First-principles data

We ran r2SCAN on a Ge–C defect pair (Ge_Si–Cᵢ) in diamond cubic Si (charge 0) (remark: such values missed their lab check; one k-point can split like atoms by about 0.3 eV; the frozen core may make Si's shifts 10 to 20% too large) and found that its initial-state Si 2p core-level binding energy shift relative to the pristine crystal for an atom 4.0 Å from the defect center is 0.20 eV, its initial-state contribution to the Si 2p XPS binding-energy shift from the pristine crystal, averaged over 2 atoms 4.5 Å from the defect centre is -0.10 eV, its initial-state contribution to the Si 2p XPS binding-energy shift from the pristine crystal, averaged over 2 atoms 4.8 Å from the defect centre is -0.21 eV and its initial-state Si 2p core-level binding energy shift relative to the pristine crystal for an atom 5.5 Å from the defect center is 0.17 eV.